Computed values

With RPBE ΔSCF on r2SCAN+rVV10 geometries, we obtain for a Cl atom (bonded to Ta, and to 2 Ru of the surface; one of 2 alike) of intact adsorbed TaCl5 on clean Ru(0001) (adsorbate coverage of 0.99 per nm²) (remark: its lab check passed, but had no case like this) a Cl 2p3/2 binding energy (referenced to the Fermi level, calibrated to one measured line) of 199.00 eV.
Calculations on the C_O-H_i associate in monoclinic ZrO2 (lowest-energy configuration for each charge state) with DD-r2SCAN (remark: not checked against measurements) yield a trace of the relaxation volume tensor for q = -1, EF at the VBM of 8.8 Å^3, a charge-state -1 relaxation volume, Fermi level pinned to the conduction band edge of 8.5 Å^3, a dE_f/dε_∥ ((001) biaxial strain, tension positive, charge state -1, EF = E_VBM) of -123 meV/% and a formation energy strain slope, uniaxial tension ∥ [100], q = -1, EF − E_VBM = 0 of -80 meV/%.
Calculations on CHCCHCHCO adsorbed on Mo(110) with rev-vdW-DF2 yield a minimum adsorbate–surface C–Mo distance of 2.11 Å, a minimum adsorbate–surface O–Mo distance of 2.11 Å, a longest intra-adsorbate C-H bond length of 1.10 Å, a max. C-C bond length (adsorbate) of 1.45 Å and a d(C–O) in the adsorbate of 1.41 Å.
With hybrid DFT (HSE06), we obtain for Na_i in wurtzite BeO (space group P63mc) (chemical potentials referenced to the elemental phases) (remark: a lower state may be missing; not checked against measurements) a formation energy with the Fermi level at midgap of 6.23 eV, a stable charge state q at midgap EF of 1 e and a formation energy at the VBM for charge state +1 of 1.45 eV.
Calculations on the 5-cation-layer free-standing (111) slab of cubic P-43m HfO2 (NH substituted for O on both faces, 2 per face per 44 Å² cell) with r2SCAN+rVV10 (remark: not checked against measurements; the film left that phase as it relaxed, and what it became depends on the search; sensitive to the arrangement of H) yield a ⟨dM–N⟩ for μ_4-N at the higher-E_vac surface of 2.09 Å, a ⟨q_Bader⟩ of N bound to 4 cations at the higher-E_vac surface of -1.68 e, a ⟨d(NH2–cation)⟩ for NH2 shared by 2 cations (higher-vacuum-level surface) of 2.30 Å, a ⟨q_Bader⟩ for NH2 coordinated by 2 cations on the higher-E_vac surface of -0.63 e, a ⟨dM–O⟩ for μ_2-O at the higher-E_vac surface of 2.00 Å and a ⟨q_Bader⟩ of O bound to 2 cations at the higher-E_vac surface of -1.27 e.
Calculations on the B_Al-N_i associate in AlN (lowest-energy configuration for each charge state) with DD-r2SCAN (remark: not checked against measurements) yield a trace of the relaxation volume tensor for q = -1, EF at the VBM of 0.6 Å^3, a charge-state -1 relaxation volume, Fermi level pinned to the conduction band edge of -6.4 Å^3, a dE_f/dε_∥ ((001) biaxial strain, tension positive, charge state -1, EF = E_VBM) of -142 meV/%, a dE_f/dε for uniaxial stress ∥ [100] (ε > 0 in tension, q = -1, EF = E_VBM, min. over orientations) of -98 meV/% and a strain coefficient of the formation energy (tension positive) for uniaxial loading along [100] with free lateral relaxation, most positive over orientations, charge -1, Fermi level at EV of 44 meV/%.
With HSE06 on r2SCAN geometries, we obtain for an O atom (bonded to 3 In and 1 Zn at 1.96 to 2.54 Å) in amorphous InGaZnO_x (In/Ga/Zn molar ratio 5/1/6) (melt-quench model no. 2, without defects) (remark: such values missed their lab check; a learned potential made the glass) a ¹⁷O quadrupolar coupling constant C_Q of -2.79 MHz.
With ωB97M-V/SMD//B3LYP-D4 with no outer waters, we obtain for the aqueous conversion of [WO2F(OH)2(H2O)]⁻ (distorted octahedral, singlet) to [WO2F(OH)2]⁻ (square pyramidal, singlet) (balanced by liquid water) (remark: not checked against measurements) a Gibbs energy change under standard-state conditions at 25 °C of -3.4 kJ mol⁻¹.
With DFT (r2SCAN), we obtain for O vacancy close to the Si(001)/HfO2 interface (interface 2 (bottom Si(001) face against a-HfO2), d = 5.2 Å into the HfO2, site bonded to 3 Hf atoms) (remark: one site in one model; shallow levels aren't counted; the defect moves or rebonds away from this site; a nearby site is lower; a lower structure may be missing) a stable charge state throughout the Si band gap of 2 e.
Calculations on an O vacancy with added 2 H (charge +4; 2.0 Å into the amorphous In3GaZn2O8 from the interface; nearest its centre are H at 1.1 Å, O at 1.1 Å and H at 1.3 Å) in a stack of amorphous Al2O3 on amorphous In3GaZn2O8 with PBEsol on HSE06 geometries (remark: atoms' shifts narrowly missed their lab check; one small model of the interface; includes a wider rearrangement of the stack; the passivant doesn't stay bonded at the defect) yield an initial-state contribution to the defect-induced O 1s binding-energy shift of an atom 1.1 Å from the defect's center of 1.58 eV, an initial-state contribution to the defect-induced O 1s binding-energy shift of an atom 1.8 Å from the defect's center of 2.21 eV, an initial-state contribution to the defect-induced Zn 2p binding-energy shift of an atom 2.4 Å from the defect's center of 0.98 eV, an initial-state contribution to the defect-induced O 1s binding-energy shift of an atom 2.6 Å from the defect's center of 0.71 eV, an initial-state contribution to the defect-induced In 3d binding-energy shift of an atom 2.7 Å from the defect's center of 1.72 eV and an initial-state contribution to the defect-induced O 1s binding-energy shift of an atom 2.7 Å from the defect's center of 1.02 eV.
Calculations on an O atom (of a hydroxyl; neighbours Zn at 2.08 Å (which has 5 O), Zn at 2.15 Å (5 O), In at 2.32 Å (6 O); H at 0.966 Å; 0.97 Å from the defect) at interstitial H (charge +1; as a hydroxyl; nearest metals Zn at 2.5 Å, Zn at 2.5 Å, Zn at 2.5 Å, In at 2.6 Å and Zn at 3.1 Å) in amorphous In-Ga-Zn oxide (In:Ga:Zn = 1:3:6) (1 eV broadening, energy scale calibrated to ZnO's measured peak) with LAK with a full core hole on r2SCAN geometries (remark: such values missed their lab check; a learned potential made the glass) yield an oxygen K-edge XAS onset (0.25 Mb cross-section threshold) of 533.18 eV, a center of gravity of the O K-edge absorption from 528 to 548 eV of 539.46 eV, a 1st peak energy in O K-XANES (of 3 peaks) of 534.8 eV, an energy of the 2nd of 3 peaks in the O K-edge XANES of 539.8 eV and an energy position of peak 3 of 3 in the O K-edge absorption spectrum of 544.5 eV.
With RPBE, we obtain for an O dangling bond (backed by one Si) near the interface of SiO2 on the polar faces of 4H-SiC (3.3 Å into the amorphous SiO2 from interface 1, the Si face, (0001), of 4H-SiC against SiO2, total charge 0, reaction: O-H → bare O + H on a nearby anion) (remark: one path at one site in one model; the products have a lower arrangement; not checked against measurements) a barrier height for the reverse reaction of 0.04 eV and a reaction energy, ΔE of 2.38 eV.
Calculations on an N atom (bonded to 2 Si at 1.70 to 1.71 Å and 1 Al at 1.82 Å; 1.5 Å into the amorphous Si3N4 from the interface) in a stack of Al2O3 on Si3N4 (both amorphous) with r2SCAN ΔSCF on HSE06 geometries (remark: atoms' shifts narrowly missed their lab check; one small model of the interface) yield a nitrogen 1s binding energy minus its average over the interior of the amorphous Si3N4 layer of 0.05 eV.
Calculations on surface decomposition of CHC(CH)N* to CHCCH* + N* on the Si termination of CoSi2(111) with harmonic transition-state theory on rev-vdW-DF2 (remark: this method missed its lab check on barriers; the surface itself rearranges; a much lower path may exist) yield a log10(kf/s⁻¹) at 200 °C of -4.5, a log10(kf/s⁻¹) at 300 °C of -1.3, a log10(kf/s⁻¹) at 400 °C of 1.0 and a 300 °C reverse rate constant per site at unit coverages, log10(k/s⁻¹) of 7.3.
With DFT (r2SCAN), we obtain for the jump of one solute Mn atom into a neighboring Al vacancy in Al (space group Fm-3m) (2.83 Å jump with fractional vector 0, 0.5, 0.5) (remark: not checked against measurements) an energy barrier Eb of 1.01 eV.
Calculations on O_N at the unstable stacking fault along the 1/2[1-10] slip path on (110) in cubic TiN (space group Fm-3m) with RPBE on r2SCAN geometries (remark: not checked against measurements) yield a ΔE_seg (site adjacent to the fault plane, nearest position, negative = segregation favored) of -0.373 eV.